DFT results

isolated neutral Li–Mg diatomic system, zero of energy at infinitely separated atoms, lowest electronic state obtained by scalar-relativistic ωB97M-V (remark: not checked against measurements) → potential energy of interaction with the atoms 2 Å apart 1.358 eV, potential energy of interaction with the atoms 2.2 Å apart 0.678 eV, potential energy of interaction with the atoms 2.4 Å apart 0.277 eV, potential energy of interaction with the atoms 2.6 Å apart 0.057 eV
pristine (100)-oriented Si₀.₅Ge₀.₅ surface with p(2×2)-ordered asymmetric dimers, recoil ejection of Si from the surface, Si atom 0.88 Å below the topmost atom, with 3 Si-Ge bonds to the surface, recoil along the outward surface normal, 1.22 nm² cell, 0 K by r2SCAN+rVV10 on r2SCAN geometries (remark: not checked against measurements) → unrelaxed removal energy of neutral Si (all atoms fixed) 6.10 eV
Ni (single atom) / free-standing pristine 1L 1T-ZrS₂ by RPBE on r2SCAN+rVV10 geometries (remark: the same calculation in r2SCAN+rVV10 missed its lab check) → E_ads at the most favorable site, referenced to the isolated atom, positive for binding 3.96 eV, transition-state energy for penetration relative to the free atom -1.61 eV
single Sb atom on freestanding 1T-ZrS₂ monolayer with one S vacancy in the top S layer by RPBE on r2SCAN+rVV10 geometries (remark: the same calculation in r2SCAN+rVV10 missed its lab check; may not be converged) → E_ads at the most favorable site, referenced to the isolated atom, positive for binding 1.88 eV, transition-state energy for penetration relative to the free atom 1.38 eV, energy of the most strongly bound site measured from the adatom state on the pristine sheet -1.65 eV, relative energy of the pass-through transition state (zero: adatom on pristine sheet) 1.61 eV
IGZO (P2/m), Pt replacing Ga, no cation disorder, net spin moment per supercell 1 μB in charge state +2 and 0 μB in charge state +1 by DFT (r2SCAN) (remark: one charge would lose its carrier to a band; such energies were too low in their lab check) → vertical photoluminescence energy for electron capture at charge +2 1.22 eV, optical ionization energy (vertical) for hole detrapping from charge +2 0.57 eV
Si(111) surface whose outermost atoms are each bonded to one terminal H, ordered monolayer of the alkene C13H26 (Si-H* + R-CH=CH2 → Si-CH2CH2R*, R = undecyl) by BEEF-vdW on rev-vdW-DF2 geometries (remark: this kind of calculation missed its lab check) → optimal packing density among 3.13, 3.91 and 5.21 (lowest energy per molecule) 3.13 molecules/nm²
the gas-phase dissociative electron attachment e⁻ + WH2Cl → WH2 + Cl⁻ by r2SCAN-D4//ωB97X-D3(BJ) (remark: not checked against measurements) → Eth (thermochemical, 0 K) 0.94 eV
a 6-atom W cluster on monolayer MoTe2, lowest form found, unreacted with the surface by HSE06+D3(BJ)//r2SCAN+rVV10 (remark: the same calculation in r2SCAN+rVV10 missed its lab check; rests on an intact structure that is metastable against reacting with the surface) → average energy per atom needed to remove all atoms of the cluster from the surface to vacuum as free atoms 4.97 eV, energy to split into supported clusters of 4 and 2 atoms 6.15 eV
amorphous HfO₂ with 6.7 OH per 100 Å² of surface, H2O adsorbed on a full inhibitor layer of butylamine (bound by BuNH2 + OH* → C4H10N* + H2O; 4.2 per nm²), cell footprint 1.19 nm², gas pressure set to 10 Pa by transition-state theory on HSE06-D3(BJ)//r2SCAN+rVV10 (remark: r2SCAN+rVV10 missed its lab check on layers' densities and losses; one patch of a glass that a learned potential made) → log10 of the fractional coverage of physisorbed or chemisorbed intact molecules in equilibrium with the gas at 250 °C, not counting reactions -5.2
amorphous Ta₂O₅ with 4.7 OH per 100 Å² of surface, reaction O-[C3H9Si]* + HfCl4 → O-HfCl3* + [C3H9Si]Cl at a full inhibitor layer of (dimethylamino)trimethylsilane (bound by SiMe3(NMe2) + H* → SiC3H9* + C2H7N; 3.9 per nm²), less one molecule per cell,, 1.27 nm² supercell by ωB97M-V//r2SCAN+rVV10 (remark: not checked against measurements; one patch of a glass that a learned potential made; the slab has a lower form) → transition-state energy relative to the separated reactants 0.95 eV, ETS − EIS, with the adsorbed state as initial state (IS) 1.93 eV, E(adsorbed products) − E(separated reactants) 0.11 eV, overall energy change of reaction from isolated reactants to isolated products -0.06 eV
gas-phase reaction Ti(NHMe)(NMe2)3 → Ti(NMe2)3 + NHMe by a collision-limit estimate on PBE0-D3(BJ) (remark: not checked against measurements) → maximum possible log10 k∞ at 200 °C, k∞ in s⁻¹ -18.2, maximum possible log10 k∞ at 300 °C, k∞ in s⁻¹ -11.7, maximum possible log10 k∞ at 400 °C, k∞ in s⁻¹ -7.2
NO adsorbed on Ru(0001) precovered with 1.9 (EtCp) per nm², 1.59 nm² cell by optB88-vdW//rev-vdW-DF2 (remark: the same calculation in rev-vdW-DF2 missed its lab check on clean surfaces) → adsorption energy (negative values indicate binding) -2.97 eV
niobium arsenide (I4₁md), free-standing 1.18 nm thick (001) film, asymmetric slab of 8 atomic layers, Nb-terminated top surface by DFT (r2SCAN) (remark: magnetic here, unlike the bulk, perhaps spuriously) → optimized spacing between layers 1 and 2, counted from the top surface 0.762 angstrom, optimized spacing between layers 2 and 3, counted from the top surface 2.009 angstrom, optimized spacing between layers 3 and 4, counted from the top surface 0.988 angstrom
HfCl₄ on alpha-cristobalite SiO₂(101) bearing 4.9 surface Si-CH₃ groups per nm², molecularly adsorbed at 0.61 per nm² by HSE06-D3//r2SCAN+rVV10 (remark: not checked against measurements) → E_ads (negative for stable adsorption) -0.44 eV
the gas-phase dissociation SbHMe → SbMe + H by ωB97M-V//ωB97X-D3(BJ) (remark: not checked against measurements) → 0 K bond dissociation energy 2.63 eV
an isolated pair of neutral Ca atoms, lowest electronic state found, classical scattering by the repulsive part of the potential, Ca striking Ca at rest, by laboratory energy by scalar-relativistic r2SCAN (remark: not checked against measurements) → nuclear contribution to the stopping cross section at 200 eV 365 eV Å², nuclear contribution to the stopping cross section at 600 eV 604 eV Å², nuclear contribution to the stopping cross section at 2000 eV 960 eV Å², nuclear contribution to the stopping cross section at 6000 eV 1280 eV Å²
the gas-phase dissociative electron attachment e⁻ + Ru(EtCp)(CO)2 → Ru(CO)2 + EtCp⁻ by r2SCAN-D4//ωB97X-D3(BJ) (remark: not checked against measurements) → Eth (thermochemical, 0 K) 2.45 eV
c-indium oxide, Mn replacing In, Wyckoff position 24d, 6-fold coordinated by O, mean distance 2.19 Å, chemical potentials at the lowest formation energy: Δμ(Mn) = -2.98 eV, Δμ(In) = -2.22 eV (referenced to the elements) by r2SCAN with HSE06 band edges (remark: not checked against measurements) → formation energy in the +2 charge state with the Fermi level at the valence band maximum -2.13 eV
H₂O₂ adsorbate on a clean AlN(10-10) substrate, coverage 1.08 per nm², reacted: split into O2 (on Al) and 2 × H (on N), 2 O-H bonds opened by r2SCAN+rVV10 (remark: not checked against measurements; other products may be lower) → energy change on reactive adsorption of the gas-phase molecule (negative if exothermic) -4.39 eV
N-doped amorphous Ga-Zn-O (one N_O, Ga:Zn = 1:1), O site with d(O–Ga) = 1.83 Å and d(O–Zn) = 1.97, 2.07, 2.31 Å in the defect-free cell, εF at CBM, μ = ½E(N₂) and ½E(O₂) by DFT (r2SCAN) (remark: a learned potential made the glass; not checked against measurements, and a related check on crystals missed; one site in one model) → formation energy at charge +1 5.92 eV, formation energy at charge -1 3.83 eV
amorphous In-Ga oxide (In:Ga = 2:1), In atom (bonded to 6 O; 2.52 Å from the defect) at an O vacancy holding two H (charge +2; as one H on metal and a hydroxyl; the missing O was bonded to 3 In and 1 Ga; nearest metals In at 2.1 Å, Ga at 2.1 Å, In at 2.4 Å, In at 2.6 Å and In at 3.3 Å) by HSE06 on r2SCAN geometries (remark: such values missed their lab check, which had only other elements; a learned potential made the glass) → ¹¹⁵In quadrupole coupling C_Q (eQV_zz/h) 114 MHz
indium phosphide, P self-interstitial, charge +2, spin 1/2, about C3v symmetry, nucleus: In with 4 P at 2.55 to 2.57 Å, 5.76 Å from the atom with the most spin by hybrid DFT (HSE06) (remark: this charge is never the stable one; the isotropic part lacks core polarization) → smallest-magnitude principal value of the ¹¹⁵In hyperfine tensor 24.2 MHz, intermediate-magnitude principal value of the ¹¹⁵In hyperfine tensor 24.2 MHz, largest-magnitude principal value of the ¹¹⁵In hyperfine tensor 41.9 MHz
the gas-phase dissociative electron attachment e⁻ + CuCl(C2H4) → CuCl⁻ + C2H4 by r2SCAN-D4//ωB97X-D3(BJ) (remark: not checked against measurements) → Eth (thermochemical, 0 K) 0.48 eV
oxygen atom at a regular site near the amorphous Al₂O₃/amorphous InGaZnO₄ interface, 1.4 Å into the amorphous Al2O3 from interface 2, total charge +1, reaction: among the atoms of O-H, a step that breaks In-O, In-O, In-O, Zn-O, O-Al, O-H, Al-O and Al-O and forms In-O, In-O, In-O, O-Al, O-Al and O-H by r2SCAN + transition-state theory with a kT/h prefactor (remark: one path at one site in one model; a more direct path may be much lower; may include a change elsewhere in the stack; an end point may not be fully relaxed; the products have a lower arrangement; not checked against measurements) → log10(k_reverse [s⁻¹]) at 125 °C, incl. ZPE 0.9, log10(k_reverse [s⁻¹]) at 400 °C, incl. ZPE 6.0